Simulation summary

compound; symmetry; system; experiment; functional; formation energy [eV/atom]
ScSiB; I41md; -; -; GGA-PBEsol; -0.73
Hg2SbBr; Pmma, No. 51; -; -; r2SCAN+D4; -0.23
LiBeB2N3; C2, No. 5; -; -; GGA-PBE; -1.07
Sr2As; R-3m, No. 166; -; -; r2SCAN+rVV10; -1.03
Li2CrO2F; P-3m1, No. 164; -; -; r2SCAN+U; -2.67
Na2Si(O2)3; P321; -; -; HSE; -1.17
Ni4Ge3P9; Cm, No. 8; ISPIN = 1; -; r²SCAN; -0.27
YbCuSb; P63/mmc, No. 194; -; -; BEEF-vdW; -0.62
RaAu; Cmcm, No. 63; -; -; GGA-PBEsol; -0.59
NaLi3Sn2; P63/mmc; -; -; r²SCAN; -0.33
Na2CaMgSb2; Pmc21, No. 26; -; -; r2SCAN+rVV10; -0.83
PbNiF8; R-3; -; -; r2SCAN+rVV10; -1.81
Li2Al5F; I-4m2, No. 119; -; -; r²SCAN; -0.76
TiSF; Pmmn, No. 59; -; -; rev-vdW-DF2; -2.29
BeHCl; I-4m2, No. 119; -; -; r²SCAN; -0.84
KNaBe2Sb2; P-6m2, No. 187; -; -; r²SCAN; -0.32
YFe2SiC; Cmcm, No. 63; ISPIN = 1; -; r²SCAN; -0.37
Rb2AuBrF8; Immm; -; -; r2SCAN+rVV10; -1.88
CaHf2S4; P2/m, No. 10; -; -; GGA-PBEsol; -1.77
MgNiGa; Imma, No. 74; -; -; r²SCAN; -0.37
Rb2Br3ClF2; P4mm, No. 99; -; -; r²SCAN; -1.50
ScZr2CTe; Cmcm, No. 63; -; -; r²SCAN; -0.91
BaAu2(SO4)4; I422, No. 97; -; -; r2SCAN+rVV10; -1.38
CrB-type niobium monoboride; Cmcm, No. 63; -; -; r2SCAN+rVV10; -0.87
SiBr2 (silicon dibromide); Cmcm, No. 63; -; -; r2SCAN+rVV10; -0.69
ScRh4Ir; C2/m; -; -; r²SCAN; -0.39
Nd3Gd(BO3)4; P1, No. 1; -; -; r²SCAN; -3.29
Ba4BeO3Te2; P63/mmc, No. 194; -; -; r²SCAN; -2.53
AcOsN3; Pm-3m, No. 221; -; -; r2SCAN+rVV10; -0.59
As2Se3; R-3m; -; As2Se3 (phase not stated): formation enthalpy = -24.5 kcal/mol (298 K); rev-vdW-DF2; -0.12
cubic antiperovskite Ba3BiN; -; -; -; GGA-PBEsol; -0.84
YCuSb2; P4/nmm; -; -; r2SCAN+rVV10; -0.71